ZrGe2SiO8 [Pm] | r2SCAN | mean distance from Ge to its 6 nearest neighbours 1.903 Å | mean distance from Zr to its 6 nearest neighbours 2.066 Å
GeBi2S2Te2, Br substitutional on S (6-fold site) in a sheet, substituted fraction x = 1/8 | SevenNet-l3i5 (machine-learned potential) | substitution energy -0.04 eV
Ga4P3As [Amm2] | PBEsol | lattice constant a 3.883 Å | lattice constant b 7.767 Å | lattice constant c 10.98 Å | density 4.481 g/cm³ | mean distance to the nearest neighbour 2.364 Å | mean distance from Ga to its 4 nearest neighbours 2.378 Å
ordered GaSe0.5S0.5 [P-6m2, No. 187], Sb substitutional on Se, substituted fraction x = 1/8 | LDA (remark: doubtful) | net spin moment of the cell 0.275 μB | largest spin moment on one atom 0.061 μB
ScCu2N2Cl [P-6m2, No. 187], Zr substitutional on Sc, substituted fraction x = 1/4 | vdW-DF-cx | density of states within about 0.4 eV of the Fermi level 0.727 states/eV per atom
Sn7Si5 [P3m1, No. 156], Al substitutional on Sn (site 6 of 7), 14.3% Al substitution | PBE | density of states within about 0.4 eV of the Fermi level 0.209 states/eV per atom
ordered Ge0.75Si0.25O2 [Cmmm, No. 65] | PBE | theoretical widest gap near the Fermi level 1.800 eV | theoretical gap between filled and empty levels 1.800 eV
Sn4S5Se2Te [Cm, No. 8] | HSE03 | theoretical widest gap near the Fermi level 0.604 eV | theoretical gap between filled and empty levels 0.604 eV
α-TiNI [Pmmn], neutral N vacancy, 24-atom cell | PBE+D3(BJ) | theoretical gap between filled and empty levels 0.000 eV
Pb4HfZrTi2O12 [Imm2] | r2SCAN | hole mass (harmonic mean over directions) 0.616 m_e
Bi2Sb2S3Se3 [Cm, No. 8] | HSE06@PBE | theoretical widest gap near the Fermi level 0.693 eV | theoretical gap between filled and empty levels 0.693 eV
B2 NiAl [Pm-3m, No. 221], (110) surface plane, 8.2 Å thick film | PBEsol (remark: doubtful: it includes the strain energy of another functional's geometry) | surface energy 1.84 J/m²
AgCuNiSn [Pmn2_1, No. 31], (100) surface plane, 8.9 Å thick film | PBE | surface energy 0.82 J/m²
Ta2Nb2C3 [R3m, No. 160] | BLYP | density of states within about 0.4 eV of the Fermi level 0.369 states/eV per atom
Mg6S2Se3Te [P3m1, No. 156], Br substitutional on Se (site 1 of 3), substituted fraction x = 1/12 | r²SCAN0 | theoretical gap between filled and empty levels 0.000 eV
In3AlGa2P3As3 [P31m, No. 157], (10-10) surface plane, 6.2 Å thick film | PBE+D3(BJ) | theoretical smallest direct gap 1.263 eV